Calculated properties

Within GGA-PBEsol, Mn substituting for Nb in Nb3Rh (Pm-3n) (1 in 24) (remark: doubtful) is found to have a net spin moment of the cell of 1.989 μB.
Within HSE, Te at the Se position (site 1 of 2) in Ba4SSe3 (Pmmm) (with 8.33% tellurium) is found to have a lattice constant a of 4.664 Å, a lattice constant b of 6.614 Å, a lattice constant c of 9.347 Å, a mean distance from the doped site to its 6 nearest neighbours of 3.419 Å and a change in volume per atom of 1.212 %.
Within r²SCAN, AgHgF6 (P-1) is found to have a lattice constant a of 5.559 Å, a lattice constant b of 5.633 Å and a lattice constant c of 5.639 Å.
An atomically thin sheet of ZrTaSn2Se8 (P2/m) (number of layers: 1) was studied in HSE12, where its density of states within about 0.2 eV of the Fermi level equals 0.113 states/eV per atom.
Within HSE, a neutral Zn vacancy (next to 14 Zn) in HfAgZn14 (Amm2) (32-atom cell) is found to have a density of states within about 0.4 eV of the Fermi level of 0.245 states/eV per atom.
Within r2SCAN+D4, K2AgAuS2 (C2/m) is found to have a calculated smallest direct gap of 2.816 eV.
Within HISS, the (101) surface plane of Hf8Sn (I4/mmm) (7.8 Å thick film) is found to have a work function of 3.53 eV.
Within r2SCAN+SOC, TaNb3Pd8 (Immm) (remark: doubtful: it includes the strain energy of another functional's geometry) is found to have an energy of mixing from TaPd2 and NbPd2 in the I4/mmm structure of 0.182 meV/atom.
The (11-20) surface plane of RuPt (P-6m2) (5.5 Å thick film) was studied in DFT-LDA (remark: doubtful: it includes the strain energy of another functional's geometry), where its surface energy equals 2.86 J/m2.
The (100) surface plane of Cd5S4Se (I-4) (18.6 Å thick film) was studied in DFT-LDA, where its electron affinity equals 5.27 eV.
A neutral Ti vacancy in K2TiRuO6 (Fm-3m) (40-atom cell, from the pure elements) was studied in GGA-PBEsol, where its defect formation energy equals 10.67 eV.
KTlSe2 (I4/mcm) was studied in HSE, where its lattice constant a equals 8.204 Å, its lattice constant c equals 7.135 Å, its density equals 5.551 g/cm³, its mean distance to the nearest neighbour equals 2.891 Å and its mean distance from K to its 10 nearest neighbours equals 3.531 Å.
The (100) surface of NaCuF3 (Pnma) (5.6 Å film) was studied in HSE, where its surface energy equals 0.27 J/m2.
The (110) surface plane of CaY2Pd (P4/mmm) (7.5 Å thick film) was studied in HSE, where its calculated band gap equals 0.00 eV.
Be at the Pt position in L12 Pt3Sn (Pm-3m) (with 16.7% beryllium) was studied in v2-sregTM, where its density of states within about 0.4 eV of the Fermi level equals 0.444 states/eV per atom.
The (110) surface of Rb2Cd2SSe2 (C2/m) (8.1 Å film) was studied in GGA-PBEsol, where its ionization energy equals 4.29 eV.
Within HSE, the (110) surface plane of CsPdBr3 (C2/c) (6.3 Å thick film) is found to have an ionization energy of 6.00 eV.
Within GGA-PBEsol, the (100) surface of KLi2SbSe4 (I-42m) (10.5 Å film) is found to have a calculated smallest direct gap of 1.453 eV.
Sn at the Ti position in NiAs-type TiS (1 out of 18) was studied in r²SCAN, where its lattice constant a equals 3.319 Å, its lattice constant c equals 6.448 Å, its mean distance from the doped site to its 6 nearest neighbours equals 2.650 Å and its change in volume per atom equals 3.765 %.
Within GGA-PBEsol, S at the I position in RbH2SeI (Pmma) (1 out of 8) is found to have a net spin moment of the cell of 1 μB and a largest spin moment on one atom of 0.099 μB.
The (010) surface plane of Cd2HgS2Se (Imm2) (6.3 Å thick film) was studied in mBEEF (remark: doubtful: it includes the strain energy of another functional's geometry), where its surface energy equals 0.31 J/m2.
Within r2SCAN+rVV10, a neutral Al-on-Ag antisite (site 1 of 2) in Ag4Al3 (R3) (supercell of 28 atoms) is found to have a density of states within about 0.4 eV of the Fermi level of 0.309 states/eV per atom.
A neutral Te vacancy (site 3 of 5) in Zr2Pd3Te10 (P-1) (30 atoms per supercell, pure elements as reference) was studied in r2SCAN-L (remark: doubtful: it includes the strain energy of another functional's geometry), where its defect formation energy equals 0.09 eV.
Within HSE12, W at the Ti position (site 1 of 2) in gamma-Ti3O5 (with 4.17% tungsten) (remark: doubtful: the cell isn't fully relaxed) is found to have a density of states within about 0.4 eV of the Fermi level of 0.044 states/eV per atom.
The (010) surface plane of In3Ga2P4Sb (Cm) (8.2 Å thick film) was studied in r2SCAN+D3(BJ)-ATM, where its calculated smallest direct gap equals 1.480 eV.
Within HSE, a neutral Pd vacancy (next to 6 Ag, 4 Pd and 2 Sn) in Pd6Ag5Sn (P2/m) (24-atom cell, from the pure elements) (remark: doubtful: it includes the strain energy of another functional's geometry) is found to have a defect formation energy of 1.24 eV.
The (100) surface plane of Rh4Zn3Sb (I4/mmm) (8.6 Å thick film) was studied in DFT-LDA, where its density of states within about 0.2 eV of the Fermi level equals 0.486 states/eV per atom.
Within WC, ZrAu2Al (Fm-3m) (remark: doubtful) is found to have a density of states within about 0.2 eV of the Fermi level of 0.340 states/eV per atom.
Cu at the Ge position in D019 Mn3Ge (1 out of 6) was studied in PET-OMat-S (machine-learned potential), where its substitution energy equals 1.04 eV.
Within HSE, Ti4InN2Se (Amm2) is found to have a density of states within about 0.4 eV of the Fermi level of 0.393 states/eV per atom.
P at the Te position in Hf2Te3 (R-3) (1 out of 18) was studied in GGA-PBEsol, where its density of states within about 0.4 eV of the Fermi level equals 0.452 states/eV per atom.
The (100) surface plane of SmScSi (I4/mmm) (8.5 Å thick film) was studied in MACE-MPA-0 (machine-learned potential), where its surface energy equals 1.09 J/m2.